mBEEF gives an AlB2-type B$_2$V(10$\bar{1}$1) slab (film thickness 3.9 Å) a near-Fermi-level density of states (DOS, window half-width ≈ 0.2 eV) of 0.311 states/eV per atom.

WC predicts that the (10$\bar{1}$0) surface plane of molybdenum bismuth fluoride (MoBiF$_6$) (R$\bar{3}$) (film thickness 4.9 Å) has a CBM depth below vacuum of 3.8 eV.

DFT (LDA) predicts that a Cl-for-F substitution in Cs$_3$FO$_4$S (P$\bar{4}$3m) (substitution level 1/4) has a calculated largest energy gap near the Fermi level of 4.031 eV and a calculated energy separation between the highest filled and lowest empty states of 4.031 eV.

r²SCAN+rVV10 gives a Sr-for-Ba substitution (site 2 of 2) in barium iron tin oxide (Ba$_3$FeSn$_2$O$_9$) (P$\bar{3}$m1) (substitution level 1/9) a near-Fermi-level density of states (DOS, window half-width ≈ 0.4 eV) of 0.100 states/eV per atom, a near-E$_F$ spin polarization of 92.44 %, a total spin moment per cell of 12 μ_B and a maximum spin magnetic moment on a single atom of 3.450 μ_B.

DFT-PBEsol gives the (1 1 0) surface plane of iron palladium antimonide (Fe$_2$Pd$_8$Sb) (C2/m) (film thickness 7.6 Å) a net spin moment of 0.7 μB/atom.

SevenNet-0 (machine-learned potential) gives ordered PbSnTe$_{0.5}$S$_{1.5}$ (P4/mmm) an enthalpy of formation of -0.4 eV/atom.

PBEsol+DMFT predicts that iron cobalt germanide (FeCo$_6$Ge) (P$\bar{6}$m2) has a largest local d moment surviving at long times in the paramagnet of 1.762 μ_B and a max. d-shell μ$_{inst}$ of 2.391 μ_B.

MS1 predicts that lanthanum rhodium germanide (La$_5$Rh$_2$Ge) (Fmmm) has a near-Fermi-level density of states (DOS, window half-width ≈ 0.4 eV) of 0.854 states/eV per atom.

DFT (LDA) gives the (1 1 0) surface plane of Co-Cu compound Co$_3$Cu (P4/mmm) (film thickness 8.7 Å) a calculated band gap of 0.0 eV.

MACE-MPA-0+D3(BJ) (machine-learned potential) predicts that Na5AsO4Te (P4/nmm) has an enthalpy of formation of -1.6 eV/atom.

DFT-PBEsol gives a Ru-for-Fe substitution (site 1 of 4) in Fe-Pt-Pd compound Fe$_7$Pt$_6$Pd (P4/mmm) (14.3% Ru-doped) an a of 2.688 angstrom, a c-axis lattice parameter of 26.14 angstrom, a mean dopant-site bond length (CN = 12) of 2.708 angstrom and a volume change per atom of 0.652 %.

DFT (r2SCAN) gives a neutral O interstitial in Na2AgCl3 (I4/mmm) (30-atom cell) a maximum host-atom displacement of 0.647 angstrom.

hybrid DFT (HSE06) predicts that the (1 0 0) surface plane of Ni-Au compound NiAu$_5$ (C2/m) (film thickness 4.4 Å) has a calculated band gap of 0.0 eV.

SG4 gives magnesium zinc scandium arsenide (MgZnScAs$_2$) (P3m1) (remark: doubtful: it includes the strain energy of another functional's geometry) a ΔE$_{mix}$ vs. P$\bar{3}$m1 Mg$_2$ScAs$_2$ and P$\bar{3}$m1 Zn$_2$ScAs$_2$ of -3.647 meV per atom.

DFT-PBEsol predicts that the (11$\bar{2}$0) surface plane of Ni-Cu compound Ni$_3$Cu (R$\bar{3}$m) (film thickness 6.2 Å) has a net spin moment of 0.5 μB/atom.

DFT-PBEsol gives a vanadium-for-Si substitution (site 2 of 3) in C$_4$Si$_3$Ta (P3m1) (substitution level 1/12) an a of 3.152 angstrom, a c-axis lattice parameter of 10.57 angstrom, a mean dopant-site bond length (CN = 4) of 1.968 angstrom and a volume change per atom of 0.578 %.